First-principles data

With r2SCAN+rVV10, we obtain for (0001)-oriented wurtzite Al0.67Sc0.33N between shorted (111)-oriented platinum electrodes (8 cation planes, ordered alloy with zigzag chains of the minority cation, fcc Pt strained to the film, abrupt single-domain model, first metal plane of the top electrode replaced by W, polarization pointing away from the top interface) (remark: not checked against measurements) an out-of-plane polarization in the film's middle as a share of the bulk's of 108 %.

Calculations on a short-circuited Ru(0001)/ZrO2(111)/Ru(0001) capacitor with a polar Pca2_1 film (6 cation planes thick, hcp Ru strained to fit the film, abrupt single-domain model, polarization counted from cubic fluorite, with 1/2 O added for each outermost cation at its top interface, polarized away from the top interface) with r2SCAN+rVV10 (remark: not checked against measurements) yield an out-of-plane polarization in the film's middle as a share of the bulk's of 91 %.

With r2SCAN+rVV10, we obtain for (0001)-oriented wurtzite AlN between shorted (111)-oriented platinum electrodes (8 cation planes thick, fcc Pt strained to fit the film, abrupt single-domain model, with 1/3 N removed and 1/3 O added for each outermost cation at its top interface, polarized away from the top interface) (remark: not checked against measurements; an electrode reconstructed) an out-of-plane polarization in the film's middle as a share of the bulk's of 100 %.

Calculations on a shorted capacitor of wurtzite Al0.86B0.14N (0001) between N-ended NbN(111) electrodes (8 cation planes thick, ordered alloy with zigzag chains of the rarer cation, rock-salt NbN strained to fit the film, single domain) with r2SCAN+rVV10 (remark: not checked against measurements; an electrode reconstructed; an interface reacted) yield an out-of-plane polarization in the film's middle as a share of the bulk's of 98 %.

Calculations on a shorted FeCAP made of (001)-oriented Pca21 ZrO2 and (111)-oriented, titanium-terminated TiN electrodes (8 cation planes thick, rock-salt TiN strained to fit the film, abrupt single-domain model, polarization counted from cubic fluorite, with 1/2 N added for each outermost cation at its top interface, polarized toward the top interface) with r2SCAN+rVV10 (remark: not checked against measurements) yield an out-of-plane polarization in the film's middle as a share of the bulk's of 90 %.

With r2SCAN+rVV10, we obtain for a shorted capacitor of polar (Pca21) Hf0.5Zr0.5O2 (111) between Pt(111) electrodes (6 cation planes thick, ordered alloy, fcc Pt strained to fit the film, abrupt single-domain model, polarization counted from cubic fluorite, with 1/2 O added for each outermost cation at its top interface, polarized toward the top interface) (remark: not checked against measurements; an electrode reconstructed; the film became distorted at an interface) an out-of-plane polarization in the film's middle as a share of the bulk's of 141 %.

Calculations on a short-circuited Mo(110)/Hf0.5Zr0.5O2(001)/Mo(110) capacitor with a polar Pca2_1 film (8 cation planes thick, ordered alloy, bcc Mo strained to fit the film, abrupt single-domain model, polarization counted from cubic fluorite, with Zr in place of all the outermost cations at its top interface, polarized away from the top interface) with r2SCAN+rVV10 (remark: not checked against measurements) yield an out-of-plane polarization in the film's middle as a share of the bulk's of 94 %.

Calculations on a shorted capacitor of polar (Pca21) Hf0.5Zr0.5O2 (001) between W(110) electrodes (8 cation planes thick, ordered alloy, bcc W strained to fit the film, abrupt single-domain model, polarization counted from cubic fluorite, with Mg in place of all the outermost cations and 1 O removed for each outermost cation at its top interface, polarized away from the top interface) with r2SCAN+rVV10 (remark: not checked against measurements; the film became distorted at an interface) yield an out-of-plane polarization in the film's middle as a share of the bulk's of 90 %.

Calculations on a short-circuited W(110)/ZrO2(001)/W(110) capacitor with a polar Pca2_1 film (8 cation planes thick, bcc W strained to fit the film, abrupt single-domain model, polarization counted from cubic fluorite, with 1/2 H added for each outermost cation at its top interface, polarized toward the top interface) with r2SCAN+rVV10 (remark: not checked against measurements) yield an out-of-plane polarization in the film's middle as a share of the bulk's of 102 %.